Simulation summary

The (100) surface of Ag5SiO4 (Pnnm) (ending in 2 Ag over Ag2O, from the bulk band edges) was studied in HSE06, where its ionization energy equals 5.95 eV.

a (001)-oriented HgK2O2 surface (I4/mmm) (terminated by K over O, from the bulk band edges) was studied in HSE06, where its ionization energy equals 3.99 eV.

Within r2SCAN+rVV10, a (01-1)-oriented Nd2(C2O4)3·6H2O surface (P-1) (terminated by half a plane of C2H4 over O, from the bulk band edges) (remark: 4f levels left out) is found to have an ionization energy of 5.92 eV.

Within r2SCAN+rVV10, a (001)-oriented TiSrBaSe4 surface (P2_1/m) (terminated by Ba over Se, from the bulk band edges) is found to have an ionization energy of 3.99 eV.

a (010)-oriented In2SrSe4 surface (Fddd) (terminated by half a plane of Sr over Se, In2Se2, Se, Sr and Se, from the bulk band edges) was studied in HSE06, where its ionization energy equals 5.02 eV.

a (10-1)-oriented Zn2GeSiN4 surface (P2_1) (terminated by N (out of ZnN) over Zn (out of ZnN) and Zn, from the bulk band edges) was studied in HSE06, where its ionization energy equals 7.05 eV.

a (110)-oriented WCaON2 surface (Pmc2_1) (terminated by O over N, from the bulk band edges) was studied in r2SCAN, where its ionization energy equals 5.90 eV.

The (010) surface of Sr2DyRuO6 (P21/c) (ending in O over O and Sr, from the bulk band edges) was studied in HSE06 (remark: 4f levels left out), where its ionization energy equals 6.55 eV.

Within r2SCAN+rVV10, a (010)-oriented Cs2Hg3I8·H2O surface (Cm) (terminated by HgI over I, from the bulk band edges) is found to have an ionization energy of 6.47 eV.

Within r2SCAN, a (10-10)-oriented AgLa3SiS7 surface (P6_3) (terminated by S over S and La, from the bulk band edges) is found to have an ionization energy of 5.90 eV.

a (011)-oriented C12H12CdO6 surface (C222_1) (terminated by H over HO, from the bulk band edges) was studied in HSE06, where its ionization energy equals 6.18 eV.

The (210) surface of GaNb3O9 (Pmc21) (ending in 2 O over O, from the bulk band edges) was studied in r2SCAN, where its ionization energy equals 7.96 eV.

Within HSE06, a (100)-oriented In2Ba3O5F2 surface (I4/mmm) (terminated by In2Ba3O5F2 over In2Ba3O5F2, from the bulk band edges) is found to have an ionization energy of 4.38 eV.

Within HSE06, the (021) surface of TlCuHfS3 (Cmcm) (ending in Cu over S, from the bulk band edges) is found to have an ionization energy of 5.10 eV.

a (010)-oriented Ba5Si2N6 surface (P2_12_12_1) (terminated by Ba over Ba, N and N, from the bulk band edges) was studied in r2SCAN (remark: The ionisation energy lies outside the usual range, so it may be wrong), where its ionization energy equals 1.50 eV.

a (001)-oriented ordered AlSb0.5As0.5 surface (P-4m2) (terminated by half a plane of Al over Sb, from the bulk band edges) was studied in HSE06, where its ionization energy equals 5.40 eV.

Within r2SCAN, the (100) surface of double perovskite Ba2ScNbO6 (Fm-3m) (ending in ScNbO4 over Ba2O2, from the bulk band edges) is found to have an ionization energy of 6.21 eV.

Within r2SCAN+U, a (11-20)-oriented MnCaSr3O6 surface (R-3c) (terminated by 2 Sr over 2 O, from the bulk band edges) is found to have an ionization energy of 3.84 eV.

The (100) surface of SrCu2SiS4 (I-42m) (ending in 2 S over SrCu2Si, from the bulk band edges) was studied in r2SCAN, where its ionization energy equals 4.93 eV.

Within HSE06, a (01-15)-oriented SrB2S4 surface (R-3) (terminated by half a plane of S over 2 S and B, from the bulk band edges) is found to have an ionization energy of 7.14 eV.

a (110)-oriented RhNiBO5 surface (Cc) (terminated by O over B, O and NiO, from the bulk band edges) was studied in HSE06, where its ionization energy equals 7.95 eV.

a (100)-oriented beta-beryllium oxide surface (terminated by BeO over BeO, from the bulk band edges) was studied in HSE06, where its ionization energy equals 8.26 eV.

Within r2SCAN+U, a (001)-oriented MoZnF5 surface (C2/c) (terminated by half a plane of ZnF over F, from the bulk band edges) is found to have an ionization energy of 8.48 eV.

Within r2SCAN+rVV10, a (100)-oriented Ba3Sb4 surface (Fdd2) (terminated by 2 Sb over 3 Ba, from the bulk band edges) is found to have an ionization energy of 3.74 eV.

Within r2SCAN+U, a (001)-oriented Ti6Sr2O13 surface (C2/m) (terminated by O over Ti (out of SrTi) and O, from the bulk band edges) is found to have an ionization energy of 3.18 eV.

Within r2SCAN, a (0001)-oriented Ta2SrBa3O9 surface (P-3m1) (terminated by half a plane of Sr over Ba, from the bulk band edges) is found to have an ionization energy of 2.79 eV.

The (101) surface of RbReO4 (rubidium perrhenate) (I4_1/a) (terminated by Rb over O, from the bulk band edges) was studied in r2SCAN, where its ionization energy equals 6.84 eV.

a (110)-oriented MoLa3O7 surface (Cmcm) (terminated by half a plane of O over 3 O, from the bulk band edges) was studied in HSE06, where its ionization energy equals 4.80 eV.

Within r2SCAN, the (100) surface of Al2TiO5 (aluminum titanate) (Cmc2_1) (terminated by Al2TiO5 over Al2TiO5, from the bulk band edges) is found to have an ionization energy of 7.13 eV.

Within r2SCAN+U, a (001)-oriented NiK2O2 surface (I4/mmm) (terminated by K over O, from the bulk band edges) is found to have an ionization energy of 3.74 eV.

Within r2SCAN, the (011) surface of Gd5Y3O12 (I212121) (ending in GdO3 over GdY, GdO3 and O, from the bulk band edges) is found to have an ionization energy of 4.82 eV.

Within r2SCAN, the (01-12) surface of NaInS2 (R-3m) (ending in S over NaIn, from the bulk band edges) is found to have an ionization energy of 6.88 eV.